| Formula | Space group | System | Theory | Computed band gap [eV] |
|---|---|---|---|---|
| trigonal NaAg2TlSe2 | P-3m1 | - | r2SCAN meta-GGA | 0.25 |
| tetragonal CaCoMnGe2 | I-4m2 | (100) facet, 3.9 Å film | HSEsol | 0.00 |
| orthorhombic ZrAgAl | Cmcm | (110) facet, 9.1 Å film | r²SCAN+SOC | 0.00 |
| monoclinic Co2Zr3Ge4 | C2/m | - | r²SCAN+rVV10 | 0.00 |
| AcLaS4 | Cm | (010) surface, 5.2 Å film | HSE06 hybrid DFT | 3.50 |
| Rb2AgNbS4 | Fddd | - | HSE06 hybrid DFT | 3.17 |
| orthorhombic CaMgS2 | Cmcm | (001) facet, 10.9 Å film | PBEsol+D3(BJ) | 3.08 |
| tetragonal SrGaAlSe4 | P4/nbm | (100) facet, 15.3 Å film | HSE06 hybrid DFT | 3.00 |
| NbBC | P-6m2 | - | HSE06 hybrid DFT | 0.00 |
| CoAgSb2 | P-3m1 | - | GGA-PBEsol | 0.00 |
| rhombohedral Pt2Cu3Al2 | R3m | (11-20) facet, 4.1 Å film | BEEF-vdW | 0.00 |
| tetragonal La2Y4Sn3O2 | I4/mmm | (101) facet, 9.1 Å film | HISS | 0.00 |
| Rh2Cu5 | C2/c | (110) surface, 8.3 Å film | HSE06 hybrid DFT | 0.00 |
| tetragonal Ti5Pd | P4/mmm | (110) facet, 4.1 Å film | HSE12s | 0.00 |
| orthorhombic Pd3Se | Cmcm | (110) facet, 4.5 Å film | BLYP | 0.00 |
| tetragonal Ti2MoAu | P4/mmm | - | HSE06 hybrid DFT | 0.00 |
| TaWCo4 | P-3m1 | (10-10) surface, 12.1 Å film | r2SCAN meta-GGA | 0.00 |
| monoclinic Ti3Mo5 | C2/m | - | GGA-PBEsol | 0.00 |
| monoclinic Mn3Ga2Al2 | C2/m | - | r2SCAN meta-GGA | 0.00 |
| tetragonal MnCo3 | I4/mmm | (100) facet, 3.5 Å film | PBEsol+SOC | 0.00 |
| Mn6Co5Ga | Cmmm | (010) surface, 18.1 Å film | HSE06 hybrid DFT | 0.00 |
| FrCdI3 | C2/m | (110) surface, 17.4 Å film | MS1 | 3.43 |
| Sr4Ca3 | - | (110)-oriented film, about 10 Å thick ({110} on the underlying cubic axes), with Sc for the outermost Ca | r2SCAN meta-GGA | 0.00 |
| Ni3Ge | - | (100)-oriented film, about 9 Å thick | HISS | 0.00 |